{"compound": "wurtzite-type ZnO containing Al at 4.17% of cation sites and charge-balancing cation vacancies at 2.08% of cation sites", "system": "zero external stress, random alloy modelled by one Zn45Al2O48 SQS", "method": "HSE06", "remark": "not checked against measurements", "k_t² [%]": 7.8}
{"compound": "Zn-doped wurtzite BeO with Zn on 25% of cation sites", "system": "zero external stress, random alloy modelled by one Be36Zn12O48 SQS", "method": "HSE06", "remark": "not checked against measurements", "k_t² [%]": 0.9}
{"compound": "wurtzite-structure ZnO containing 16.7 at.% lithium and 16.7 at.% gallium relative to total cations", "system": "zero external stress, random alloy modelled by one Zn32Li8Ga8O48 SQS", "method": "PBEsol", "remark": "not checked against measurements", "k_t² [%]": 8.4}
{"compound": "wurtzite ZnO with Na on 16.7% of the cation sites and In on 16.7% of the cation sites", "system": "stress-free, one quasi-random Zn32Na8In8O48 cell", "method": "r²SCAN+rVV10", "remark": "not checked against measurements; the gap is narrow, which makes responses unsure", "k_t² [%]": 20.5}